First-principles data

RPBE//r²SCAN+rVV10 run on otherwise hydrogen-terminated Si(110) surface, reaction SiH2Cl2(g) → SiHCl2* + H* (dissociative adsorption; SiHCl2 goes to the Ge atom and H to the Si atom) at two bonded surface atoms (bare Si and bare Ge), periodic surface cell, 1.25 nm² (remark: r2SCAN+rVV10 missed its lab check on barriers) finished: forward reaction barrier from the adsorbed state = 0.48 eV, transition state energy with respect to the isolated reactants = 0.75 eV, reverse reaction barrier = 1.93 eV, energetic span δE, max(Ej − Ei) with state j after state i = 0.75 eV
rev-vdW-DF2 run on Ti(CH2)Cl3* on Al-terminated Al3Ti(110) (remark: some starts fell apart, so it may be short-lived) finished: net adsorbate charge (Bader partitioning of the electron density) = -2.48 e, adsorption-induced work function shift Δφ for a surface area of 1.4 nm² per adsorbate = 0.22 eV, ω_max of the adsorbate (harmonic) = 2996 cm⁻¹